When the reaction HI* → H* + I* on Al/Ni-terminated NiAl(110) precovered with 10.7 O per nm² (0.94 nm² surface supercell) is calculated with rev-vdW-DF2 (remark: the surface itself rearranges; the saddle is mainly another motion than the bond's breaking), the I-H separation at the saddle point for the dissociating bond is 1.64 Å, the imaginary frequency of the transition state (magnitude, rigid slab) is 181 1/cm, the net Bader charge on the adsorbate in the activated complex is 0.03 e and the ZPE correction to E_a,fwd is -0.03 eV. We ran rev-vdW-DF2 on the reaction hfac* + HI* → Hhfac* + I* on Ir(111) (Hhfac: hexafluoroacetylacetone (enol), hfac: hexafluoroacetylacetonate) and found that its I-H separation at the saddle point for the dissociating bond is 1.70 Å, its O···H distance in the TS geometry (bond making) is 2.01 Å, its imaginary frequency of the transition state (magnitude, rigid slab) is 40 1/cm, its net Bader charge on the adsorbate in the activated complex is -0.65 e and its ZPE correction to E_a,fwd is 0.00 eV. We ran rev-vdW-DF2 on HI* + Cl* → HCl* + I* on W(110) and found that its I-H separation at the saddle point for the dissociating bond is 1.85 Å, its H···Cl distance in the TS geometry (bond making) is 1.71 Å, its imaginary frequency of the transition state (magnitude, rigid slab) is 237 1/cm, its net Bader charge on the adsorbate in the activated complex is -0.56 e and its ZPE correction to E_a,fwd is -0.04 eV. When the Langmuir–Hinshelwood reaction HI(a) + O(a) → OH(a) + I(a) on the Si-terminated (011) face of PtSi (Miller indices for b < a < c) is calculated with rev-vdW-DF2 (remark: the surface itself rearranges), the I-H separation at the saddle point for the dissociating bond is 1.70 Å, the H···O distance in the TS geometry (bond making) is 1.63 Å, the imaginary frequency of the transition state (magnitude, rigid slab) is 33 1/cm, the net Bader charge on the adsorbate in the activated complex is -1.51 e and the ZPE correction to E_a,fwd is 0.00 eV.